Calculated properties

Formula	Space group	Functional	ΔHf [eV/atom]
Pb2In3RhLa3	P-62m	r2SCAN meta-GGA	-0.76
V4HgO10	C2/m	r2SCAN+U	-2.15
Gd2BaSi2S8	Cc	r2SCAN meta-GGA	-1.70
Pt4Ir2W	C2/m	r2SCAN meta-GGA	-0.18
PuYBaO6	P-31c	r2SCAN+U	-3.02
AlHf3B4	Pmmm	r2SCAN meta-GGA	-0.84
Sn4In9S17	Pbam	r2SCAN meta-GGA	-0.65
Y2Pd9Pt	P4/mmm	r2SCAN meta-GGA	-0.58
Na6PtF12	P-1	r2SCAN meta-GGA	-2.31
Zn2PdMg3Y3	P-62m	r2SCAN meta-GGA	-0.43
Zn8Ba3	Immm	r2SCAN meta-GGA	-0.20
Fe3Ge	I4/mmm	r2SCAN meta-GGA	-0.03
Y5SiBi2	Pnma	r2SCAN+rVV10	-0.89
Bi4CsTe6	C2/m	r2SCAN+rVV10	-0.44
In3AgZr5	P63/mcm	r2SCAN meta-GGA	-0.31
Ru3Ho2Ge5	Ibam	r2SCAN meta-GGA	-0.68